## PbSnNb in Cc
r²SCAN results
mean nearest-neighbour (NN) distance of tin for a coordination number of 15: 3.424 Å
mean nearest-neighbour (NN) distance of lead for a coordination number of 15: 3.426 Å